Calculations on a (110) superlattice of rutile TiO2 and SnO2 (1 and 1 cation planes in turn, stress-free, space group Pm, the ideal rutile cell's axes a ≤ b, single domain at 0 K and fixed strain) with r2SCAN+rVV10 with PBEsol's Born charges and ε∞ (remark: this method missed its lab check; the cell is polar, so this may be a frozen ferroelectric's response; undoped rutile TiO2 comes out much too soft) yield an avg. static dielectric constant κ of 50.8, a cross-plane static dielectric constant κ of 22.8, a static dielectric constant ε0 in the a direction of 23.0, a b-axis static dielectric constant of 23.0 and an εc(0) of 106.

Calculations on a free-standing wire, 1.97 nm across and running along [110], of NiSi2 (nickel disilicide) (Fm-3m) (89 atoms per unit cell, composition Ni30Si59) with PBEsol on rescaled r2SCAN geometries (remark: this method missed its lab check on elements' work functions) yield a work function Φ of 4.57 eV.

Calculations on the reaction F* + H2 → H* + HF on F/TiN(111) (1 ML, adsorbed at the next-layer N sites) (A = 0.93 nm² per cell) with RPBE//r2SCAN+rVV10 (remark: r2SCAN+rVV10 missed its lab check on barriers) yield an activation barrier relative to the adsorbed state of 2.01 eV and a TS energy relative to separated reactants of 2.02 eV.

Calculations on the gas-phase dissociation RhO(OH)2 → RhO(OH) + OH with ωB97M-V//ωB97X-D3(BJ) (remark: not checked against measurements) yield a dissociation energy at 0 K of 2.85 eV.

Calculations on Sb atom adsorbed on the surface of a freestanding 1T-SnSe2 monolayer with HSE (remark: such sites, shapes and spins missed their lab check) yield a vertical height of Sb above the outermost atomic layer of the monolayer, charge state +1 of 0.69 Å, a Sb Bader charge, charge state +1 of 0.78 e, a spin magnetic moment per supercell, charge state -1 of 0.0 μ_B, a dNN(Sb–Se), q = -1 of 2.55 Å, a vertical height of Sb above the outermost atomic layer of the monolayer, charge state -1 of 1.54 Å and a Sb Bader charge, charge state -1 of 0.82 e.

Calculations on the fragmentation of gaseous TaO(NH2)2 into TaO(NH2) and NH2⁻ upon electron capture with ωB97M-V//ωB97X-D3(BJ) (remark: not checked against measurements; spin-contaminated) yield an Eth (thermochemical, 0 K) of 3.94 eV.

Calculations on the F_O defect in amorphous Ga2O3 (on a threefold O site with Ga neighbors at 1.79, 1.86 and 1.98 Å in the pristine host, Fermi energy at the conduction band edge, with respect to ½F2 and ½O2) with HSE06 (relaxed in HSE06) (remark: a learned potential made the glass; not checked against measurements; one site in one model; the ion has left its site, so it's more like an interstitial near a neutral vacancy) yield a formation energy at charge -1 of 0.54 eV.

With ωB97M-V/SMD//B3LYP-D4, we obtain for the aqueous cleavage of the Si-N bond of Si(OH)3-NHSiH3 (a cluster model of silicon nitride) by H3PO4 with H3O⁺ (3 further explicit waters, etchant at 1 mol/L, its parts already together, associative path) (remark: this method missed its lab check) a relative electronic energy of the pre-reactive complex (separated reactants set to zero) of -59.1 kJ/mol, an electronic energy of TS1 (Si–O bond formation) relative to the isolated reactants of -40.8 kJ/mol, an electronic energy of the intermediate (IM, adduct) relative to the separated-reactant asymptote of -85.5 kJ/mol, an electronic energy change from the isolated reactants to transition state 2 (Si-N bond dissociation) of -56.1 kJ/mol and a product complex (PC) electronic energy relative to infinitely separated reactants of -115.5 kJ/mol.

Calculations on a single Sb_Ir defect on a site 2.2 Å under the stepped (211) surface of Ir with r2SCAN+rVV10 on rescaled rev-vdW-DF2 geometries (remark: the same calculation in rev-vdW-DF2 missed its lab check on pure metals) yield a substitution energy E_sub with SbH3 gas minus 3/2 H2 as the Sb reservoir and solid Ir as the Ir reservoir of -0.49 eV and a segregation energy relative to the equivalent site 4.6 Å below the surface (negative if this site is favored) of -0.43 eV.

Calculations on an unsupported (111) film with a thickness of 1.84 nm, made of CoSi2 (cobalt disilicide) (Fm-3m) (18-atomic-layer slab, both surfaces Si-terminated, unrelaxed spacing of 0.77 Å to the subsurface Co layer, ordered H adlayer (8.2 atoms/nm²) on the top surface, T = 300 K, transport along [1-21]) with r²SCAN (remark: not checked against measurements) yield a ballistic conductance per unit width of 16.5 G₀/nm, a ballistic conductance normalised to cross-sectional area of 0.695 ×10¹⁵ S/m², an area-normalized ballistic conductance relative to bulk of 0.856, a conductivity relative to bulk at the same constant relaxation time of 0.689 and a ballistic conductance normalised by that of the bare film for the same transport direction of 0.855.

With rev-vdW-DF2//r2SCAN+rVV10, we obtain for the reaction [C2H5O]* + Hf(NMe2)4 → NMe2* + [C2H5O]Hf(NMe2)3 (Hf(NMe2)4 = tetrakis(dimethylamido)hafnium) at a full inhibitor layer of ethanol (bound by EtOH + OH* → C2H5O* + H2O; 5.4 per nm²) on amorphous Al2O3 with 7.2×10¹⁴ OH/cm² (A = 1.11 nm² per cell) (remark: not checked against measurements; one patch of a glass that a learned potential made; the separated products may be too high; the slab has a lower form) a net reaction energy with reactants and products at infinite separation of 0.91 eV.

With DD-PBE0, we obtain for H at an interstitial site in amorphous InGaZnO4 formed by cooling at 270 K/ps (averaged over sites) (remark: a learned potential made the glass; not checked against measurements; some of its traps are shallow in r2SCAN, and may ionise in a larger cell) a hydride-to-hydroxyl conversion energy at charge -1 with two electrons trapped beside the OH of -0.47 eV.

Calculations on wurtzite AlN with Zn on 16.7% of the cation sites and Zr on 16.7% of the cation sites ((0001) film at +1% biaxial strain, one quasi-random Al32Zn8Zr8N48 cell) with HSE06 on r2SCAN+rVV10 geometries (remark: this method missed its lab check) yield a calculated Eg (counting any defect levels) of 2.97 eV.

Calculations on Al cluster with 3 atoms on Rh(111) (most stable configuration found, no reaction with the surface) with r2SCAN+rVV10 (remark: this method missed its lab check; the slab's magnetism may be an artefact) yield an island binding energy per atom with respect to well-separated adatoms (> 0 if bound) of 0.15 eV, a detachment energy of one atom to an isolated adatom of 0.39 eV, a formation energy per atom relative to the bulk metal of -1.16 eV and an Eb = (E_slab + n E_atom − E_cluster/slab)/n of 4.90 eV.

With r²SCAN, we obtain for an O atom (bonded to 2 In, 1 Ga and 1 Zn; 3.27 Å from the defect) at interstitial H (charge +1; as a hydroxyl; nearest metals Ga at 2.6 Å, In at 2.6 Å, In at 2.6 Å, In at 3.0 Å and Zn at 3.2 Å) in amorphous phase of In-Ga-Zn-O with 3:1:1 cation stoichiometry (remark: such values missed their lab check; a learned potential made the glass) a C_Q(¹⁷O) of -2.19 MHz and a quadrupolar asymmetry of 0.71.

Calculations on Al(CH3)2Br* → Al(CH3)2* + Br* on the Al-terminated Al3Ta(110) surface with harmonic transition-state theory on optB88-vdW//rev-vdW-DF2 (remark: the same calculation in rev-vdW-DF2 missed its lab check on barriers) yield a log10 k_fwd (s⁻¹) at 200 °C of 8.2, a log10 k_fwd (s⁻¹) at 300 °C of 8.9, a log10 k_fwd (s⁻¹) at 400 °C of 9.4, a log10 of the reverse rate constant in s⁻¹ at 300 °C, per site at unit coverages of 10.8 and a log10 of the reactive sticking coefficient at 300 °C of 0.0.